We ran DFT (r2SCAN) on CeTm3S6 in P21/m and found that its B/G is 2.11, its compressional wave velocity is 4.61 km s⁻¹, its shear wave velocity is 2.48 km s⁻¹, its Debye velocity is 2.77 km s⁻¹, its Debye characteristic temperature is 290 K and its κ_min is 0.66 W/(m·K). We ran DFT (r2SCAN) on Y5Mn2C7 in Cmmm, no. 65 (remark: metallic, and in good metals electrons carry most of the heat) and found that its B/G is 1.60, its compressional wave velocity is 6.07 km s⁻¹, its shear wave velocity is 3.55 km s⁻¹, its Debye velocity is 3.94 km s⁻¹, its Debye characteristic temperature is 484 K and its κ_min is 1.3 W/(m·K). We ran DFT (r2SCAN) on t-aluminum fluoride and found that its B/G is 1.51, its compressional wave velocity is 8.61 km s⁻¹, its shear wave velocity is 5.10 km s⁻¹, its Debye velocity is 5.65 km s⁻¹, its Debye characteristic temperature is 742 K and its κ_min is 2.0 W/(m·K). When BaCaLaBiO6 in P-1, no. 2 is calculated with DFT (r2SCAN), the B/G is 2.61, the compressional wave velocity is 5.22 km s⁻¹, the shear wave velocity is 2.62 km s⁻¹, the Debye velocity is 2.94 km s⁻¹, the Debye characteristic temperature is 348 K and the κ_min is 0.92 W/(m·K). We ran r²SCAN+U on FeRhSbO6 in P-31c, no. 163 and found that its B/G is 2.19, its compressional wave velocity is 6.93 km s⁻¹, its shear wave velocity is 3.69 km s⁻¹, its Debye velocity is 4.13 km s⁻¹, its Debye characteristic temperature is 554 K and its κ_min is 1.6 W/(m·K). When HfZr2Ru3 in P-3m1, no. 164 is calculated with DFT (r2SCAN) (remark: metallic, and in good metals electrons carry most of the heat), the B/G is 2.08, the compressional wave velocity is 5.50 km s⁻¹, the shear wave velocity is 2.98 km s⁻¹, the Debye velocity is 3.33 km s⁻¹, the Debye characteristic temperature is 384 K and the κ_min is 0.96 W/(m·K). When Ba2NdSbO6 in Fm-3m is calculated with DFT (r2SCAN), the B/G is 1.97, the compressional wave velocity is 5.88 km s⁻¹, the shear wave velocity is 3.24 km s⁻¹, the Debye velocity is 3.61 km s⁻¹, the Debye characteristic temperature is 427 K and the κ_min is 1.1 W/(m·K). When Y2NS in R-3m, no. 166 is calculated with DFT (r2SCAN) (remark: metallic, and in good metals electrons carry most of the heat), the B/G is 1.49, the compressional wave velocity is 6.74 km s⁻¹, the shear wave velocity is 4.01 km s⁻¹, the Debye velocity is 4.44 km s⁻¹, the Debye characteristic temperature is 507 K and the κ_min is 1.2 W/(m·K).